Simulation summary

## Sr3La5In8 (Pm-3m), (110) surface
r²SCAN+rVV10 results
specific surface energy: 0.8 J m⁻²

## SnTe (Pnma)
r²SCAN+rVV10 results
magnetic moment per atom: 0.0 μB per atom

## BaIn₂Te₄ (P4/nbm), (1 1 0) surface plane
r²SCAN+rVV10 results
specific surface energy: 0.4 J m⁻²

## MnP-type ruthenium monoarsenide
r²SCAN results
ΔHf: -0.3 eV/atom

## cobalt orthotellurate (R3)
r²SCAN+U results
D_calc: 6.15 g cm⁻³

## Ag₂I₆Zr (R-3)
r²SCAN+rVV10 results
atomic volume: 35 Å³/atom

## TlBi4O4Cl7 (C2221)
DD-RSH-CAM results
theoretical DD-RSH-CAM band gap: 3.58 eV

## CuInNi₃Tb (R3m)
r²SCAN results
atomic volume: 14 Å³/atom